{"formula": "TeSe2", "sg": "C2", "xc": "HSE06+D3", "calculated direct band gap [eV]": 1.810}
{"formula": "YSc3In2N6", "sg": "P2/m", "case": "neutral antisite Sc on the In sublattice (Sc_In), 24-atom host supercell, chemical potentials taken from the elemental phases", "xc": "DFT-PBEsol", "formation enthalpy [eV]": -4.49}
{"formula": "SrNbIr", "sg": "P4/nmm", "case": "(100) slab, 11.3 Å thick", "xc": "MS-PBEl", "remark": "doubtful: it includes the strain energy of another functional's geometry", "γ_surf [J m⁻²]": 1.35}
{"formula": "SrAg2GaSn", "sg": "I4mm", "case": "neutral antisite Ga on the Ag sublattice (Ga_Ag), supercell of 25 atoms", "xc": "r2SCAN+SOC", "density of states N(E) averaged over approximately EF ± 0.4 eV [states/eV per atom]": 0.368}